HSE06-D3(BJ)//r2SCAN+rVV10 run on amorphous SiO2 with 4.1 OH/nm², inhibitor layer of pyrrole (bound by pyrrole + OH* → C4H4N* + H2O), lateral cell area: 1.45 nm² (remark: r2SCAN+rVV10 missed its lab check on layers' densities and losses; one patch of a glass that a learned potential made; the slab has a lower form; this layer may not form) finished: reaction energy per added molecule (from 0 to 0.7 per nm²) = 0.24 eV, reaction energy per added molecule (from 0.7 to 1.4 per nm²) = 0.33 eV, reaction energy per added molecule (from 1.4 to 2.1 per nm²) = 0.52 eV
r2SCAN+rVV10 run on clean (0001) surface of ruthenium, inhibitor layer of C6H6 (bound by C6H6 → C6H6*), lateral cell area: 1.57 nm² (remark: this method missed its lab check on layers' densities and losses) finished: reaction energy per added molecule (from 0 to 0.6 per nm²) = -2.83 eV, reaction energy per added molecule (from 0.6 to 1.3 per nm²) = -2.54 eV, reaction energy per added molecule (from 1.3 to 1.9 per nm²) = -2.26 eV, reaction energy per added molecule (from 1.9 to 2.5 per nm²) = -1.77 eV
r2SCAN+rVV10 on rev-vdW-DF2 geometries run on unmodified Cu2O (111) surface, ordered monolayer of the amine C6H7N (R-NH2 → RNH2*, R = phenyl) (remark: not checked against measurements; a non-stoichiometric surface may be more stable; a small difference, which magnifies errors; at one density or more, not every molecule is bonded to the surface; at one density or more, includes a rearrangement of the surface) finished: reaction energy per added molecule (on going from 3.23 to 4.84 per nm², negative if favourable) = -0.6 eV
optB88-vdW on rev-vdW-DF2 geometries run on clean monoclinic HfO2(-111), ordered monolayer of the carboxylic acid C13H23F3O2 (R-COOH → RCOO* + H*, R = 12,12,12-trifluorododecyl, H* on a surface anion) (remark: not checked against measurements; a small difference, which magnifies errors) finished: reaction energy per added molecule (on going from 2.29 to 4.58 per nm², negative if favourable) = -2.7 eV
rev-vdW-DF2//r2SCAN+rVV10 run on clean (111) surface of copper, inhibitor layer of 1-octanethiol (bound by OctSH → C8H17S* + ½ H2), lateral cell area: 1.48 nm² (remark: r2SCAN+rVV10 missed its lab check on layers' densities and losses) finished: reaction energy per added molecule (from 0 to 0.7 per nm²) = -1.60 eV, reaction energy per added molecule (from 0.7 to 1.3 per nm²) = -1.75 eV, reaction energy per added molecule (from 1.3 to 2 per nm²) = -1.68 eV, reaction energy per added molecule (from 2 to 2.7 per nm²) = -1.33 eV, reaction energy per added molecule (from 2.7 to 3.4 per nm²) = -1.56 eV, reaction energy per added molecule (from 3.4 to 4 per nm²) = -1.87 eV
ωB97M-V//r2SCAN+rVV10 run on amorphous Al2O3 with 7.2 OH/nm², inhibitor layer of ethanol (bound by EtOH + OH* → C2H5O* + H2O), lateral cell area: 1.11 nm² (remark: r2SCAN+rVV10 missed its lab check on layers' densities and losses; one patch of a glass that a learned potential made; the slab has a lower form) finished: reaction energy per added molecule (from 0 to 0.9 per nm²) = -0.25 eV, reaction energy per added molecule (from 0.9 to 1.8 per nm²) = -0.19 eV, reaction energy per added molecule (from 1.8 to 2.7 per nm²) = -0.16 eV, reaction energy per added molecule (from 2.7 to 3.6 per nm²) = -0.19 eV, reaction energy per added molecule (from 3.6 to 4.5 per nm²) = 0.00 eV, reaction energy per added molecule (from 4.5 to 5.4 per nm²) = 0.09 eV
r2SCAN+rVV10 on rev-vdW-DF2 geometries run on pristine (0001) facet of Co, ordered monolayer of the carboxylic acid C7H6O2 (R-COOH → RCOO* + ½ H2, R = phenyl) (remark: not checked against measurements; a small difference, which magnifies errors) finished: reaction energy per added molecule (on going from 3.17 to 3.81 per nm², negative if favourable) = -1.9 eV, reaction energy per added molecule (on going from 3.81 to 4.76 per nm², negative if favourable) = -2.1 eV
HSE06-D3(BJ)//r2SCAN+rVV10 run on amorphous Ta2O5 with 4.7 OH/nm², inhibitor layer of bis(dimethylamino)dimethylsilane (bound by SiMe2(NMe2)2 + H* → SiC4H12N* + C2H7N), lateral cell area: 1.27 nm² (remark: r2SCAN+rVV10 missed its lab check on layers' densities and losses; one patch of a glass that a learned potential made; the slab has a lower form) finished: reaction energy per added molecule (from 0 to 0.8 per nm²) = -1.75 eV, reaction energy per added molecule (from 0.8 to 1.6 per nm²) = -1.67 eV, reaction energy per added molecule (from 1.6 to 2.4 per nm²) = -1.17 eV, reaction energy per added molecule (from 2.4 to 3.1 per nm²) = -0.87 eV, reaction energy per added molecule (from 3.1 to 3.9 per nm²) = 0.52 eV
optB88-vdW on rev-vdW-DF2 geometries run on bare TiN(100), ordered monolayer of the thiol C12H26S (R-SH → RS* + ½ H2, R = dodecyl) (remark: not checked against measurements; a small difference, which magnifies errors) finished: reaction energy per added molecule (on going from 3.20 to 3.74 per nm², negative if favourable) = -2.4 eV, reaction energy per added molecule (on going from 3.74 to 4.48 per nm², negative if favourable) = -3.1 eV
r2SCAN+rVV10 on rev-vdW-DF2 geometries run on pristine (111) facet of Ag, ordered monolayer of the thiol C10H5F17S (R-SH → RS* + ½ H2, R = 1H,1H,2H,2H-perfluorodecyl) (remark: not checked against measurements; without the metal adatoms that real thiolates bind; a small difference, which magnifies errors) finished: reaction energy per added molecule (on going from 2.32 to 2.78 per nm², negative if favourable) = -1.9 eV, reaction energy per added molecule (on going from 2.78 to 3.47 per nm², negative if favourable) = -1.7 eV
r2SCAN+rVV10 run on clean (110) surface of molybdenum, inhibitor layer of 1-hexyne (bound by BuCCH → C6H9* + ½ H2), lateral cell area: 1.54 nm² (remark: this method missed its lab check on layers' densities and losses) finished: reaction energy per added molecule (from 0 to 0.7 per nm²) = -3.98 eV, reaction energy per added molecule (from 0.7 to 1.3 per nm²) = -3.97 eV, reaction energy per added molecule (from 1.3 to 2 per nm²) = -3.93 eV, reaction energy per added molecule (from 2 to 2.6 per nm²) = -3.80 eV, reaction energy per added molecule (from 2.6 to 3.3 per nm²) = -3.55 eV, reaction energy per added molecule (from 3.3 to 3.9 per nm²) = -3.46 eV
optB88-vdW on rev-vdW-DF2 geometries run on pristine (110) facet of W, ordered monolayer of the carboxylic acid C19H38O2 (R-COOH → RCOO* + ½ H2, R = octadecyl) (remark: not checked against measurements; a small difference, which magnifies errors) finished: reaction energy per added molecule (on going from 4.04 to 4.72 per nm², negative if favourable) = -4.8 eV
BEEF-vdW on rev-vdW-DF2 geometries run on TiO2(101) (anatase, clean surface), ordered monolayer of the phosphonic acid C4H11O3P (R-PO(OH)2 → RPO3H* + H*, R = butyl, H* on a surface anion) (remark: not checked against measurements; a small difference, which magnifies errors; at one density or more, protons moved, so the layer isn't quite the equation's product) finished: reaction energy per added molecule (on going from 3.45 to 5.17 per nm², negative if favourable) = -0.7 eV
rev-vdW-DF2//r2SCAN+rVV10 run on Si(100)-(2×1) surface with one OH and one H per dimer and all OH groups aligned on one side of the row, inhibitor layer of (dimethylamino)trimethylsilane (bound by SiMe3(NMe2) + H* → SiC3H9* + C2H7N), lateral cell area: 1.18 nm² (remark: r2SCAN+rVV10 missed its lab check on layers' densities and losses) finished: reaction energy per added molecule (from 0 to 0.8 per nm²) = -0.91 eV, reaction energy per added molecule (from 0.8 to 1.7 per nm²) = -0.97 eV, reaction energy per added molecule (from 1.7 to 2.5 per nm²) = -0.66 eV, reaction energy per added molecule (from 2.5 to 3.4 per nm²) = -0.71 eV
HSE06-D3(BJ)//r2SCAN+rVV10 run on Mo native oxide, modeled as a-MoO3 with 4.1 OH/nm², inhibitor layer of trimethoxy(propyl)silane (bound by Si(nPr)(OMe)3 → SiC5H13O2* + CH3O*), lateral cell area: 1.46 nm² (remark: r2SCAN+rVV10 missed its lab check on layers' densities and losses; not fully relaxed; one patch of a glass that a learned potential made; the reference surface relaxed to a lower form) finished: reaction energy per added molecule (from 0.7 to 1.4 per nm²) = -0.99 eV, reaction energy per added molecule (from 1.4 to 2 per nm²) = -0.33 eV
r2SCAN+rVV10 run on amorphous Si2N2O with 1.7 NH2, 3.4 OH and 3.4 NH per nm², inhibitor layer of butanethiol (bound by BuSH + NH2* → C4H9S* + NH3), 1.18 nm² cell (remark: this method missed its lab check on layers' densities and losses; another form might fill its gaps; one patch of a glass that a learned potential made; the slab has a lower form; this layer may not form) finished: reaction energy per added molecule (from 0.8 to 1.7 per nm²) = -0.15 eV